Sn4Hg2Se2STe3 (space group Pm)
functional: GW (G0W0@r2SCAN)
calculated band-gap energy: 0.86 eV

Cr3Co (space group Pm-3n)
functional: r2SCAN-L
calculated band-gap energy: 0.00 eV

Mg3Y3Zn2Al(10-10) (space group P-62m), 6.6 Å film
functional: HSE06
calculated band-gap energy: 0.00 eV

BaAg2VS4(010) (space group I222), 3.5 Å film
functional: PBEsol+DMFT
calculated band-gap energy: 0.00 eV

YHBrI (space group P6_3mc), ultrathin sheet, 4 layers
functional: r2SCAN+rVV10
calculated band-gap energy: 3.23 eV

La2Sc(10-10) (space group R32), 5.3 Å film
functional: r2SCAN+SOC
calculated band-gap energy: 0.00 eV

PdSbF6(001) (space group Fm-3m), 8.3 Å film
functional: GGA-PBEsol
calculated band-gap energy: 0.00 eV

Rh3CuZn2, (010)-oriented film, about 13 Å thick ({110} on the underlying cubic axes), with Ni for the outermost Cu
functional: HSE06
calculated band-gap energy: 0.00 eV

TiRu5Si4(110) (space group P4/mmm), 6.2 Å film
functional: r²SCAN
calculated band-gap energy: 0.00 eV

Bi3SbSe6(010) (space group P2_1/m), 4.1 Å film
functional: HSE06
calculated band-gap energy: 2.19 eV

CaGa2Al2(100) (space group P4/nmm), 8.6 Å film
functional: GGA-PBEsol
calculated band-gap energy: 0.00 eV

vacancy-ordered double perovskite cesium hexabromostannate (space group Fm-3m)
functional: r²SCAN
calculated band-gap energy: 1.82 eV

CaRhBi(010) (space group Pnma), 9.3 Å film
functional: r²SCAN
calculated band-gap energy: 0.00 eV

La2LuScO6(11-20) (space group P3m1), 7.4 Å film
functional: HSE06
calculated band-gap energy: 4.05 eV

Sr2Ag2In (space group P4/mbm)
functional: HISS
calculated band-gap energy: 0.00 eV

Mg2Ga2AlVS6Se2 (space group Cm)
functional: WC
calculated band-gap energy: 0.31 eV